[r2SCAN] Nb2VAlO8 [Cm]: maximum atom-resolved spin moment = 1.771 μB, formation energy referenced to the C2/m phases of AlNbO4 and VNbO4 = 7.737 meV atom⁻¹
[DD-r2SCANH] CaAsSe3 [P1], C substituting for As (site 1 of 2), 1 in 6 (remark: doubtful): theoretical largest eigenvalue gap in the neighborhood of the Fermi level = 0.962 eV, theoretical HOMO-LUMO gap = 0.962 eV
[r2SCAN] barium nitride hydride (Ba2NH) [R3m], carbon substitutional on nitrogen, 1-in-7 replacement: total spin moment per cell = 1 μB, maximum atom-resolved spin moment = 0.338 μB
[PBEsol+DMFT] Al9CoRuMo [R3], gold substitutional on cobalt, 1-in-4 replacement: largest lasting magnetic moment of any d shell in the paramagnetic regime = 0.807 μB, instantaneous d-shell moment (maximum over sites) = 1.729 μB